{"formula": "semi-Heusler CuMnSb", "xc": "PET-OMat-S (machine-learned potential)", "remark": "not the ground state; without LO-TO splitting", "highest Γ-point phonon frequency [cm-1]": 188}
{"formula": "Hg3S2Se", "sg": "C2", "xc": "PET-OMAD-S+D3(BJ) (machine-learned potential)", "remark": "without LO-TO splitting", "highest Γ-point phonon frequency [cm-1]": 328}